r²SCAN predicts that Er4WN4 [I4/m] has an average volume per atom of 14.2 Å3/atom.